formula & symmetry & functional & result \\
\hline
Ag$_3$AsSe$_3$ & R3c, no. 161 & r2SCAN meta-GGA & mean electron effective mass 0.44 m_e \\
Mg$_2$Ag$_5$Al$_3$ & C2/m, no. 12 & r2SCAN meta-GGA & interband ε2 (0.5 eV) 62; interband ε2 (0.75 eV) 56; interband ε2 (1 eV) 38; interband ε2 (1.25 eV) 30; interband ε2 (1.5 eV) 29; interband ε2 (2 eV) 24 \\